DFT-LDA predicts that AgS2 (space group Pa-3) has a volume of 18.3 Å^3/atom.

GGA-PBEsol gives RbKAuAs (space group Ama2) (under 6 GPa pressure) a volume of 25.3 Å^3/atom.